Calculated properties

When La1 N1 S1 Sr1 in R3m is calculated with WC, the electron band mass is 0.57 m_0.

When In2PbF4 in I4/mmm is calculated with LDA, the electron band mass is 0.26 m_0.